First-principles data

With r²SCAN, we obtain for SnS-structured monolayer SnSiSeTe with Si and Se uppermost and Sn and Te lowermost (relaxed from a polar start) (remark: not checked against measurements; another form is lower than the polar one) a length of the armchair lattice vector of 5.207 Å, a lattice parameter in the zigzag direction of 3.927 Å, a thickness d (outermost atomic plane to outermost atomic plane) of 2.79 Å, a metal off-centring along the armchair axis of 0.747 Å and a voltage of the top-side vacuum with respect to the bottom-side vacuum of -0.761 V. Calculations on gaseous GaMe3(thf) (name: trimethyl(tetrahydrofuran)gallium) with ωB97X-D3(BJ) yield a Hirshfeld charge q(Ga) of 0.40 e, a q_Hirshfeld per Me ligand of -0.22 e and a net Hirshfeld charge of the tetrahydrofuran ligand of 0.25 e. With PBEsol, we obtain for the band of the O-H stretch of hydrogen-bonded OH bonded to Si (the lower in wavenumber of 2 such; one mode per cell) at the reacting site before the step O-H* + O-Si(nPr)Cl2* → (O)2Si(nPr)Cl* + HCl (earlier: Si(nPr)Cl3 binds at O-H and loses Cl as HCl) on SiO₂ (amorphous, surface OH: 4.1 nm⁻²) (1.5 nm² cell) (remark: not checked against measurements; one small patch, and a learned potential made the glass; rough, from few k-points) an integrated IR absorption intensity per cell, summed over both in-plane polarisations of 2100 km/mol. Calculations on La on Hf's site next to Zr on Hf's site in monoclinic HfO2 (P21/c) (charge +2, spin 3/2, about C1 symmetry, nucleus: O with 1 Zr at 2.05 Å, 1 Hf at 2.22 Å, 1 O at 2.31 Å and 1 La at 2.36 Å, 5.96 Å from the atom with the most spin) with PBEsol on HSE06 geometries yield a ¹⁷O hyperfine coupling (Axx + Ayy + Azz)/3 of -12.4 MHz, an axial component of the ¹⁷O hyperfine tensor, (A∥ − A_iso)/2 of -20.4 MHz, an electric quadrupole interaction constant eQV_zz/h of O-17 of -6.51 MHz and a net spin within the atom's Voronoi cell of 0.406 electrons. With PBEsol on HSE06 geometries, we obtain for the O(C)–O(C) complex in diamond (carbon) (charge -1, spin 1/2, about Cs symmetry, nucleus: O with 2 C at 1.37 Å, part of the defect, 2.61 Å from the atom with the most spin) a ¹⁷O hyperfine coupling (Axx + Ayy + Azz)/3 of -3.96 MHz, an axial component of the ¹⁷O hyperfine tensor, (A∥ − A_iso)/2 of -9.57 MHz, an electric quadrupole interaction constant eQV_zz/h of O-17 of -12.6 MHz and a net spin within the atom's Voronoi cell of 0.048 electrons. Calculations on cleavage fracture on a (111) plane decorated with Y_Ir substitutional defects in Ir (iridium) (Fm3̄m, #225) (3.91 Y per nm² or 1 per 4 primitive cells of the plane, neutral cell, cut between atomic planes 2.22 Å apart) with r²SCAN (remark: not checked against measurements) yield a Griffith work of fracture after relaxation (both fracture surfaces together) of 3.89 J/m^2. With r2SCAN+rVV10, we obtain for Ca and Hf co-doped wurtzite AlN (16.7% and 16.7% of cation sites, respectively) ((0001) film at +2% biaxial strain, one quasi-random Al32Ca8Hf8N48 cell, uniform polarization reversal through the layered hexagonal structure) a cell volume per cation at the saddle point of 22.28 Å³, a c/a ratio at the transition state of 1.352 and a calculated VBM–CBM gap (at the transition state) of 1.2 eV. With DD-RSH-CAM, we obtain for the point defect Bi(W) in WO₃ (tungstic oxide) (P2₁/c, #14) (remark: a further charge may be stable; this method missed its lab check) a maximum stable charge state of 3 e and a lowest value of q among the stable charge states of -3 e. With r²SCAN, we obtain for the Ti(Hf)–Al(Si) complex in hafnon (hafnium orthosilicate) (charge -1, Cs symmetry, local vibrational mode: the 2nd highest of 2, in a phonon gap) (remark: its lab check passed, but had no case like this) a Δω_harm (¹⁶O → ¹⁸O at an O site 1.75 Å from the defect Al) of -23.3 cm-1. Calculations on Ti diffusion by exchange with a vacancy in RuAl (ruthenium aluminide) (Pm3̄m, #221) (starting from Ti on Ru's site and a vacancy of Ru, whose lowest pair has Ti moved to Al's site) with optB86b-vdW on r2SCAN geometries (remark: not checked against measurements; the host rearranges differently round the pair and the lone vacancy) yield a solute–vacancy binding enthalpy at 0 K (positive when the pair is bound) of 0.49 eV. Calculations on Sb_Hf point defect in suspended monolayer 1T-HfS₂ with HSE06 yield a highest stable charge state of 1 e and a smallest stable q (signed) of -1 e. Calculations on the N(O)–N(O) complex in cuprite dicopper oxide (in its lowest form at each charge) with HSE06 (remark: the spin is unsure; the supercell may bias an open shell's anisotropy; not checked against measurements) yield a ΔE^f (q = 0, hydrostatic, ΔV/V0 = -1.5%) of -37 meV, a ΔE^f (q = 0, hydrostatic, ΔV/V0 = +1.5%) of 36 meV, an E_f(ε) − E_f(0) for charge state q = 0, biaxial strain ε = -2% in the (001) plane, most favorable orientation of -83 meV, an E_f(ε) − E_f(0) for charge state q = 0, biaxial strain ε = +2% in the (001) plane, most favorable orientation of -27 meV, a formation enthalpy change of the defect in charge state 0 with uniaxial loading along [110] to -1% strain, preferred orientation of -14 meV and a formation enthalpy change of the defect in charge state 0 with uniaxial loading along [110] to +1% strain, preferred orientation of -7 meV. With optB88-vdW//rev-vdW-DF2, we obtain for the reaction Ni(CH3CH(CH3)NC(CH3)NC(CH3)CH3)(iPr-amd)* → Ni(iPr-amd)* + CH3CH(CH3)NC(CH3)NC(CH3)CH3* on Al-terminated NiAl(100) (iPr-amd: N,N'-diisopropylacetamidinate) (remark: the same calculation in rev-vdW-DF2 missed its lab check; only an estimate, as no saddle converged) an ETS − EIS, with the adsorbed reactant as initial state of 0.62 eV. With one-shot HSE06 on r2SCAN+rVV10 orbitals and geometries, we obtain for a free-standing (1̄11) slab of monoclinic (P21/c) ZrO₂ with 6 cation layers (2×1 cell, bare, doped with 2 Al for Zr and 1 O vacancy per 89 Å² cell, dopants in the middle layers) (remark: not checked against measurements; the k-mesh can miss a band edge) an ionization energy of the surface with the higher vacuum level of 7.59 eV, an ionization energy (IE) on the side with the lower vacuum energy of 7.53 eV, a depth of the conduction band minimum below the higher of the two surface vacuum levels of 2.52 eV, an E_vac − E_CBM on the side where the vacuum level is lower of 2.46 eV and a calculated VBM–CBM gap (counting any surface states) of 5.1 eV. Calculations on an O atom (bonded to 3 In and 1 Zn; 3.96 Å from the defect) at interstitial H (charge -1; as H on metal; nearest metals Zn at 1.7 Å, In at 2.0 Å, Zn at 2.5 Å, In at 3.1 Å and In at 3.3 Å) in amorphous ternary oxide containing indium and zinc in a mole ratio of 2 to 1 with LAK on r2SCAN geometries (remark: such values missed their lab check; a learned potential made the glass; usually not the lowest form at this charge; includes a lasting rearrangement of the glass) yield a C_Q(¹⁷O) of 2.17 MHz. With PBEsol ΔSCF on r2SCAN+rVV10 geometries, we obtain for a Ru atom (in C8H10O2Ru; bonded to 6 C, and to O of the surface) of the adsorbed product of the step Ru(dmbd)(CO)3 → Ru(dmbd)(CO)2* + CO* (dmbd = 2,3-dimethylbutadiene) on Pt(111), with a quarter layer of O in fcc hollows (2×2) (coverage 0.94 per nm²) (remark: not checked against measurements; the program warned about the relaxation's electronic state; the product may have lower forms; less sure for a transition metal in a compound) a core-level Ru 3d5/2 binding-energy shift (relative to Ru bonded to 7 C in gaseous Ru(dmbd)(CO)3, after adding the adsorbate-free surface's work function) of -0.93 eV. Calculations on the band of the bend of NH bonded to two Si (one mode per cell) at the reacting site after the step N-H* + SiMe3(NMe2) → N-SiMe3* + HNMe2 on β-Si₃N₄(101̄0) surface terminated with 4.5 NH₂ and 4.5 NH per nm² (1.3 nm² cell) with r2SCAN+rVV10 (remark: such values missed their lab check in r2SCAN+rVV10; the product may have lower forms) yield a wave number (harmonic) of 1284 cm-1. Calculations on inward hopping of S atoms at the Al₃Sc(111) surface with Al/Sc termination (1.1 S atoms/nm², from its most stable site up to 2.15 Å deep to that 2.15 to 4.3 Å deep) with rev-vdW-DF2 (remark: not checked against measurements; metastable, as a structure with a displaced host atom lies over 1 eV lower; the saddle leads to a state with a displaced host atom; not the effective barrier, as the route passes a lower minimum that would trap the atom) yield a transition-state energy relative to the initial state, excluding zero-point energy of 1.24 eV. With r2SCAN+rVV10, we obtain for a lone V adatom on an octahedrally coordinated (1T) SnS₂ monolayer (remark: this method missed its lab check on metal adatoms; may depend on the cell and k-mesh) an energy change on adsorbing an isolated atom on the surface (negative if bound) of -4.544 eV. Calculations on the point defect Re(Ga) in wurtzite gallium(III) nitride (P6₃mc, #186) (charge +1, spin 1/2, about Cs symmetry, nucleus: Ga with 4 N at 1.94 to 1.97 Å, 3.34 Å from the atom with the most spin) with r2SCAN on HSE06 geometries yield a ⁶⁹Ga quadrupole coupling constant of -4.10 MHz and a net spin within the atom's Voronoi cell of 0.001 electrons. Calculations on the reaction MoH2(EtCp)2* + O* → MoH2(EtCp)* + cyclo[C(CH2CH3)(O)CHCHCHCH]* on Mo(110) precovered with 9.1 O per nm² (1.75 nm² cell) with RPBE//rev-vdW-DF2 (remark: an adsorbate's ring lies on the surface, and has nearly left its metal; the barrier may be too low, as DFT didn't follow the whole path; DFT didn't follow the whole path) yield an activation barrier with respect to the separately adsorbed reactants of 1.99 eV. With r2SCAN ΔSCF on r2SCAN+rVV10 geometries, we obtain for a C atom (bonded to 3 H and N; 5.4 Å above the adsorbate-free surface's top heavy atom; one of 4 alike) of intact adsorbed HfCp(NMe2)3 on hydroxylated (001) face of anatase-phase TiO₂ bearing 4.7 terminal OH groups per square nanometer (coverage 0.78 per nm²) (remark: its lab check passed, but had no case like this; the real surface's full reconstruction is left out; at best metastable, as a reacted form is lower) a C 1s core-level binding energy (CLBE, from the surface's pre-adsorption vacuum level, aligned to one measured peak) of 291.24 eV. Calculations on Cl-passivated Ge(111), one Cl per top Ge, with 0.8 nm⁻² O added by adsorption (1.25 nm² cell) with HSE06//r2SCAN+rVV10 (remark: a rebuilt layer, which a real surface needn't reach; r2SCAN+rVV10 missed its lab check on level shifts) yield a valence-band maximum (VBM) of the upper half-slab on the absolute vacuum scale of -6.48 eV and an E_LUMO − E_vac for the upper half of the slab of -5.31 eV. With r2SCAN+rVV10//rev-vdW-DF2, we obtain for the reaction Hf(CH3)Cp2* → HfCp2* + CH3* on Si-terminated HfSi(210) (axes b < c < a) (remark: this method puts whole depositions too far uphill) a ΔE_rxn (species adsorbed separately) of 0.79 eV. With r2SCAN+rVV10, we obtain for H-capped 4H-SiC(0001) with 1.0 H per nm² swapped for Cl (one H on every top Si before exchange) (0.98 nm² cell) (remark: on the hexagonally stacked one of this polytype's two terraces) a broken backbonds per supercell of 0. Calculations on the alternating A- and B-type close-packed steps on the (0001) surface of Ti (titanium) (P6₃/mmc, #194) (unreconstructed, one layer high, from the vicinal (0 1 -1 11) surface with terraces 13.8 Å wide, with two sorts of step in turn, for the Ti atom with 10 neighbours within 3.41 Å) with PBEsol yield a displacement u⊥ from the bulk lattice site (normal to the vicinal plane, positive outwards) of -0.10 Å, an average bond length change relative to bulk of -1.5 % and a mean energy of the filled d states (EF set to zero) of -1.16 eV. Calculations on Hf on Al's site next to Y on Al's site in wurtzite AlN (P63mc) (charge 0, spin 1/2, about C1 symmetry) with r2SCAN on HSE06 geometries yield an integrated spin density summed over all Al sites of 0.18 electrons, an integrated spin density summed over all Hf sites of 0.31 electrons, an integrated spin density summed over all N sites of 0.30 electrons and an integrated spin density summed over all Y sites of 0.21 electrons. With r²SCAN, we obtain for an O atom (bonded to 2 Ga and 1 Zn; 2.89 Å from the defect) at an O vacancy holding two H (charge 0; as two H on metals; the missing O was bonded to 2 Ga and 1 Zn; nearest metals Ga at 1.8 Å, Ga at 1.9 Å, Zn at 2.5 Å, Ga at 2.6 Å and Zn at 3.2 Å) in amorphous In-Ga-Zn-O (In:Ga:Zn = 1:3:6) (remark: not checked against measurements; a learned potential made the glass; with the core hole its sign may differ) a ΔEB(O 1s, initial state) with respect to the pristine-film O average of 0.34 eV and an initial-state chemical shift of the O 1s XPS binding energy from the same atom's defect-free value of 0.02 eV. Calculations on the 3rd TS for Ga-O cleavage with HF₂⁻(aq) as the etching species and the GaCl₂(H₂O)-OGa(OH)₂(H₂O) cluster standing in for Ga₂O₃ (3 further explicit waters, etchant at 1 mol/L, a path on which the metal first binds the new group; at this point: Ga-O breaks) with B3LYP-D4/C-PCM yield a length of the Ga–O bond to the leaving group of 2.736 Å and an imaginary frequency (absolute value) of 76 cm-1. With harmonic transition-state theory on r2SCAN+rVV10//rev-vdW-DF2, we obtain for the reaction Si2Cl6* → 2 SiCl3* on Si-terminated tetragonal MoSi2(112) precovered with 3.2 PF3 per nm² (1.24 nm² cell) (remark: the same calculation in rev-vdW-DF2 missed its lab check on clean surfaces' barriers; an adsorbed state may be short-lived; a lower path may have been missed; only an estimate, as no saddle converged; may be too fast, as any rise to the separated fragments isn't counted) a log10 kf(200 °C) in s⁻¹ of 6.0, a log10 kf(300 °C) in s⁻¹ of 7.0 and a log10 kf(400 °C) in s⁻¹ of 7.7. With optB88-vdW//rev-vdW-DF2, we obtain for the reaction Pt(CH2CHCH2)2* → Pt(CH2CHCH2)* + CH2CHCH2* on Si-terminated PtSi(011) (axes b < a < c) precovered with 3.8 CH2CHCH2 per nm² (1.58 nm² cell) (remark: the same calculation in rev-vdW-DF2 missed its lab check on clean surfaces' barriers; the layer rearranges into a higher form than its reference, and a lower one may exist; any barrier to entering the layer is left out; no saddle, and the path may rise further) a maximum energy along the proposed reaction path, relative to the gas-phase reactant of -2.45 eV. Calculations on the 24 In atoms in amorphous ternary oxide containing indium and gallium in a mole ratio of 1 to 2 (defect-free, quenched sample 8) with r²SCAN (remark: such values missed their lab check, which had only other elements; a learned potential made the glass) yield an overall mean magnitude of the ¹¹⁵In NMR quadrupolar coupling C_Q of 209 MHz, an average absolute nuclear quadrupole coupling constant (C_Q) of ¹¹⁵In for the 14 sites with 5-fold oxygen coordination of 182 MHz and an average absolute nuclear quadrupole coupling constant (C_Q) of ¹¹⁵In for the 9 sites with 6-fold oxygen coordination of 243 MHz.